formula	space group	case	method	remark	result
Co(CO)3(NO) on an a-HfO2 surface with an OH density of 6.7 nm⁻²	-	coverage 0.84 per nm², intact	r2SCAN+rVV10	one small patch, and a learned potential made the glass	total Bader charge summed over the adsorbate atoms, net of nuclear charge -0.02 e; vacuum-level change caused by the adsorbate -0.04 eV
2H-MoSe2 (P63/mmc) with V on 12.5% of the Mo sites (2.0×10²¹ cm⁻³)	-	bulk layered crystal, periodic array of neutral dopants, at the undoped r2SCAN+rVV10 lattice, no spin-orbit coupling	r2SCAN on r2SCAN+rVV10 geometries	the same calculation in HSE06 missed its lab check	calculated doping-induced change in the separation of the host-like conduction and valence band edges -0.115 eV
amorphous SiO2 with 4.1 OH per nm²	-	reaction [C2H3O2]* + HfCp2Me2 → Me* + [C2H3O2]Hf(C5H5)2Me (HfCp2Me2 = bis(cyclopentadienyl)dimethylhafnium) at a full inhibitor layer of acetic acid (bound by AcOH + OH* → C2H3O2* + H2O; 3.4 per nm²), 1.45 nm² cell	ωB97M-V//r2SCAN+rVV10	not checked against measurements; one patch of a glass that a learned potential made; the separated products may be too high; the slab has a lower form	net reaction energy with reactants and products at infinite separation -0.83 eV
CaPt5	P6/mmm, #191	-	RPBE	not checked against measurements	squared Drude plasma frequency (ħω_p)² along a 19.9 eV²; c-axis Drude plasma energy squared 29.7 eV²
indium gallium oxide (amorphous, 1 In per 1 Ga)	-	O atom (bonded to 2 In and 1 Ga; 3.18 Å from the defect) at interstitial H (charge -1; as a hydroxyl; nearest metals In at 2.4 Å, Ga at 2.5 Å, In at 2.5 Å, In at 2.7 Å and Ga at 3.0 Å)	HSE06 on r2SCAN geometries	such values missed their lab check; a learned potential made the glass; metals trap two of the electrons, and in HSE06 such forms are almost never as stable as charge +1; includes a lasting rearrangement of the glass	¹⁷O C_Q 5.25 MHz
ZnInGaO4	R3m, #160	substitutional Y on the Zn site, ordered model, charge +1, no free-carrier scattering, 1e20 defects/cm³	r2SCAN + T-matrix and Boltzmann transport	this method missed its lab check on dopants that give free carriers; the defect's scattering is probably a little low; the real, disordered material conducts heat much less well	average rate of phonon scattering by defects at 0.5 THz from bond-stiffness changes alone 0.042 ns⁻¹; average rate of phonon scattering by defects at 1 THz from bond-stiffness changes alone 0.56 ns⁻¹; average rate of phonon scattering by defects at 1.5 THz from bond-stiffness changes alone 4.3 ns⁻¹; average rate of phonon scattering by defects at 2 THz from bond-stiffness changes alone 12 ns⁻¹; average rate of phonon scattering by defects at 3 THz from bond-stiffness changes alone 56 ns⁻¹; average rate of phonon scattering by defects at 4 THz from bond-stiffness changes alone 18 ns⁻¹
zincblende Si0.5Ge0.5	F-43m, #216	substitutional B on the Si site complexed with a missing Si atom, an ordered alloy, charge -1, spin 1, about Cs symmetry, nucleus: Si with 4 Ge at 2.40 to 2.42 Å, 2.42 Å from the atom with the most spin, mean of 2 alike	PBEsol on HSE06 geometries	the isotropic part lacks core polarization	²⁹Si isotropic hf coupling (Axx + Ayy + Azz)/3 -11.5 MHz; ²⁹Si dipolar hyperfine coupling T (A∥ = a_iso + 2T) -2.71 MHz
O vacancy with added 2 F near the interface of amorphous SiO2 on amorphous InGaZnO4 (model 2)	-	2.3 Å into the amorphous InGaZnO4 from interface 1	DFT-HSE06	one site in one model; the defect moves or rebonds away from this site; an unsure charge correction; a lower structure may be missing; not checked against measurements	BE (positive if bound) vs. 2 separate interstitial F 7.0 Å into a-InGaZnO4, EF set at the a-InGaZnO4 VBM -4.65 eV; binding energy relative to 2 separated F interstitials 7.0 Å deep in amorphous InGaZnO4 (positive for binding), with the Fermi level at the a-InGaZnO4 midgap 1.51 eV; EB (bound if positive) relative to 2 separate interstitial F atoms at 7.0 Å in a-InGaZnO4, for EF = E_CBM(a-InGaZnO4) 1.51 eV
Si–Ge bond cleavage in SiH2(GeH3)-GeH3 (a cluster model of SiGe) by H2F3⁻ in aqueous solution	-	3 further explicit waters, etchant at 1 mol/L, associative path	LC-ωPBE-D3(BJ)/SMD//B3LYP-D4	this method missed its lab check; the change with temperature is unreliable; ωB97M-V's barriers for Ge and SiGe are far above those from measured etch rates	lg(k/s⁻¹) per bond from Eyring theory at 80 °C and c(etchant) = 1 mol/L -5.1
atomic Ru bound to the nitrogen-modified Ru(0001) surface (5.9 N adatoms per nm²)	-	1.02 nm² cell	r2SCAN+rVV10//rev-vdW-DF2	the same calculation in rev-vdW-DF2 missed its lab check on clean surfaces	formation energy with solid elemental Ru as reference 1.81 eV; adsorption energy difference from the bare surface (positive if weaker) 0.43 eV
second intermediate in the aqueous cleavage of the Si-O bond of Si(OH)3-OSi(OH)3 (a cluster model of SiO2) by HF with H3PO4	-	3 further explicit waters, etchant at 1 mol/L, its parts already together, associative path; at this point: adduct	ωB97M-V/SMD//B3LYP-D4	-	Wiberg bond index (WBI) for the Si-O bond to the departing group 0.38; net atomic charge of the silicon centre from intrinsic atomic orbitals 1.94 e; IAO partial charge of the leaving oxygen atom -0.87 e; WBI(Si–F, new bond) 0.53
amorphous Al2O3 with 7.2 OH per nm²	-	O atom (in CHO2; bonded to C; accepting an H bond from O) of reacted HCOOH (split into CHO2 (on Al) and H (on O)), coverage 0.90 per nm²	HSE06 ΔSCF on r2SCAN+rVV10 geometries	not checked against measurements; one small patch, and a learned potential made the glass; the surface is metastable, as it has a lower form; other products may be lower	ΔEB(O 1s) relative to C-bonded O in HCOOH gas -1.30 eV
gas-phase dissociative ionization e⁻ + Zn(dmae)2 → Zn(dmae)⁺ + dmae + 2 e⁻	-	dmae: 2-dimethylaminoethoxo	PBE0-D3(BJ)//ωB97X-D3(BJ)	not checked against measurements	thermochemical threshold at 0 K 10.56 eV
wurtzite GaN	P63mc	vacancy of Ga next to interstitial F, in its lowest form at each charge	DFT-HSE06	not checked against measurements	lowest diagonal component of the elastic dipole tensor in its principal axes, for charge state -1 and a Fermi level at the valence band edge (positive if it swells the crystal) 6.5 eV; elastic dipole tensor, middle principal component, q = -1, EF at VBM, positive if the defect expands the lattice 9.3 eV; maximum principal elastic dipole, charge -1, EF − E_VBM = 0 (positive for expansion) 12.8 eV
NbRh	P2/m, #10	r2SCAN structure, axes b < a < c	DFT-r2SCAN	the lattice has imaginary phonons at 295 K in one or more functionals	average Fermi velocity 4.73 ×10⁵ m/s
clean NiSi(010) surface (indexed in Pnma with b as the shortest axis)	-	surface Si atom (bonded to H, 4 Ni and Si; 0.1 Å above the adsorbate-free surface's top heavy atom) beside reacted trisilylamine (split into H7NSi3 (on Ni and Si), H (on Si) and H (on Ni)), coverage 0.89 per nm²	RPBE ΔSCF on r2SCAN+rVV10 geometries	its lab check passed, but had no case like this; the thin slab distorts; the surface is metastable, as it has a lower form; other products may be lower	binding energy of the Si 2p3/2 photoemission line (zero at the Fermi level, calibrated using one measured line) 99.30 eV; ΔBE(Si 2p3/2) vs. the substrate peak -0.37 eV
amorphous Si3N4 with 4.3×10¹⁴ cm⁻² NH2 and 4.3×10¹⁴ cm⁻² NH	-	reaction [C11H19O2]* + Hf(NMe2)4 → NMe2* + [C11H19O2]Hf(NMe2)3 (Hf(NMe2)4 = tetrakis(dimethylamido)hafnium) at a full inhibitor layer of 2,2,6,6-tetramethyl-3,5-heptanedione (enol) (bound by Hthd + NH2* → C11H19O2* + NH3; 1.7 per nm²), 1.16 nm² cell, gas at 10 Pa	transition-state theory on ωB97M-V//r2SCAN+rVV10	not checked against measurements; from a constrained structure, not a true saddle; its edge-sharing tetrahedra may be unusually reactive; one patch of a glass that a learned potential made; the slab has a lower form; with estimated vibrations	log k (base 10, k in s⁻¹) for the surface reaction from the adsorbed state at 250 °C -57.8
tetragonal (P42/nmc) Hf0.5Zr0.5O2 with Sb on 18.8% of the cation sites and compensating vacancies on 4.69% of the O sites	-	stress-free, one quasi-random Hf13Zr13Sb6O61 cell	HSE06 on r2SCAN+rVV10 geometries	not checked against measurements; the tetragonal cell is distorted, and is tetragonal only on average	calculated Eg (counting any defect levels) 3.82 eV
(21-31) twin in hexagonal close-packed osmium	-	-	DFT-PBEsol	not checked against measurements	separation energy 6.36 J/m^2
reaction Ir(CH2CHCH2)3(g) + 51/4 O2(g) → Ir(s) + 9 CO2(g) + 15/2 H2O(g)	-	-	CCSD(T) with measured sublimation enthalpies	-	change in enthalpy on reaction, ΔH, at 298 K -58.31 eV
SiO2-covered Ge(001)	-	Si atom (bonded to 4 O at 1.59 to 1.63 Å; 5.7 Å into the amorphous SiO2 from the interface) in a stack	DFT-HSE06	one small model of the interface	Si IAO charge (ground state) 1.82 e
zinc-blende GaAs	F-43m	Co on Ga's site, charge -1, 3 unpaired electrons, no free-carrier scattering, 1e20 defects/cm³	r2SCAN + T-matrix and Boltzmann transport	this method missed its lab check on dopants that give free carriers; leaves out scattering by the defect's spin or reorientation; the change in the bonds probably reaches beyond the atoms calculated	⟨τph-def⁻¹⟩ at 0.5 THz (mass difference only) 0.00026 ns⁻¹; ⟨τph-def⁻¹⟩ at 1 THz (mass difference only) 0.0051 ns⁻¹; ⟨τph-def⁻¹⟩ at 1.5 THz (mass difference only) 0.039 ns⁻¹; ⟨τph-def⁻¹⟩ at 2 THz (mass difference only) 0.30 ns⁻¹; ⟨τph-def⁻¹⟩ at 3 THz (mass difference only) 1.2 ns⁻¹; ⟨τph-def⁻¹⟩ at 4 THz (mass difference only) 0.19 ns⁻¹
indium zinc oxide (amorphous, 2 In per 1 Zn)	-	In atom (bonded to 5 O; to 6 O without the defect; 3.35 Å from the defect) at interstitial H (charge -1; as a hydroxyl; nearest metals In at 2.5 Å, In at 2.8 Å, In at 2.8 Å, In at 3.1 Å and In at 3.4 Å)	DFT-r2SCAN	such values missed their lab check, which had only other elements; a learned potential made the glass; metals trap two of the electrons, and in HSE06 such forms are almost never as stable as charge +1; includes a lasting rearrangement of the glass	nuclear quadrupole interaction constant C_Q(¹¹⁵In) 227 MHz; quadrupolar asymmetry 0.07
Rh	Fm-3m, #225	freestanding 1.76-nm-thick (111)-oriented thin film, 8 atomic layers	RPBE on rescaled r2SCAN geometries	this method missed its lab check on elements' work functions; the relaxation wasn't fully converged	work function 4.97 eV
gallium zinc oxide (amorphous, 5 Ga per 1 Zn)	-	O atom (neighbours Ga at 1.86 Å (which has 5 O), Ga at 1.89 Å (3 O), Zn at 1.90 Å (4 O); 3.34 Å from the defect) at an O vacancy holding one H (charge 0; as H on metal; the missing O was bonded to 3 Ga; nearest metals Ga at 1.7 Å, Ga at 2.2 Å, Ga at 2.4 Å, Ga at 3.1 Å and Zn at 3.5 Å)	HSE06 on r2SCAN geometries	a learned potential made the glass; this form is never the stable one in HSE06	spin-up minus spin-down s-electron count in the atomic PAW sphere 0.008 electrons; p-electron spin moment of the atom within its PAW sphere 0.073 electrons
TiN	Fm-3m, #225	surface step with line direction [010] on the (100) plane, unreconstructed, one layer high, from the vicinal (601) surface with terraces 12.6 Å wide	r2SCAN+rVV10 on rescaled PBEsol geometries	this method missed its lab check	energy to form one repeat length of step edge 1025 meV; step energy per unit length 242.0 meV/Å
tetragonal ZrO2	-	interstitial Ru atom	DD-RSH-CAM	a lower state may be missing; less sure for a partly filled d or f shell; a charge may not be stable; this method missed its lab check	(2+/+) CTL above the VBM 4.99 eV; (2+/+) CTL below the CBM 1.67 eV; (+/0) CTL above the VBM 5.02 eV; (+/0) CTL below the CBM 1.64 eV
gas-phase dissociative ionization e⁻ + IrMeF2 → IrMeF + F⁺ + 2 e⁻	-	-	CCSD(T)//ωB97X-D3(BJ)	not checked against measurements; a ground state's spin is unsure	thermochemical threshold at 0 K 21.84 eV
atomic Al adsorbed on an L1_2 Al3Sc(211) slab ending in a mixed Al–Sc layer	-	ideal cut, lowest-energy termination	r2SCAN + transition-state theory with r2SCAN vibrations	this method missed its lab check on pure metals' adatoms; uses lower magnetic states in which it wasn't relaxed	log10 of the single-defect diffusivity transverse to [01-1] in cm² s⁻¹ at 300 °C -13.6; log10 [δ_sD_s (cm³/s)] across [01-1], 100 °C, stoichiometric compound -31.6; log10 [δ_sD_s (cm³/s)] across [01-1], 300 °C, stoichiometric compound -23.6; log10 [δ_sD_s (cm³/s)] across [01-1], 400 °C, stoichiometric compound -21.4
gas-phase reaction e + InF2I → InF2 + I⁺ + 2e	-	-	PBE0-D3(BJ)//ωB97X-D3(BJ)	not checked against measurements	thermochemical threshold at 0 K 12.93 eV
[Cu(CH2N5)(OH)(H2O)3](aq)	-	square pyramidal, doublet, ligand bound by 1 ring N; ligand, in any protonation state: 5-aminotetrazolate	ωB97M-V/SMD//B3LYP-D4 with no outer waters	-	partial charge on Cu from IAO population analysis 1.40 e; intrinsic atomic orbital charge on the 5-aminotetrazolate ligand -0.75 e; intrinsic atomic orbital (IAO) charge of the hydroxo ligand -0.77 e; average intrinsic atomic orbital (IAO) charge per coordinated water molecule 0.04 e; most positive H atomic charge (IAO) 0.432 e; Nα − Nβ on Cu 0.74
YSi	Cmcm	0.2 at.% excess Y	r2SCAN + dilute-defect thermodynamics	this method missed its lab check on diffusion in compounds; a lower path may exist	effective activation energy for Si vacancy-mediated diffusion along the a axis at 300 °C (formation + migration) 4.52 eV; Arrhenius activation energy of Da for the Si antisite-vacancy pair at 300 °C, including defect formation and migration 11.37 eV; Q_eff for a-axis diffusion via divacancies at 300 °C, E_f + Em 5.47 eV; effective activation energy for Si interstitial-mediated diffusion along the a axis at 300 °C (formation + migration) 6.16 eV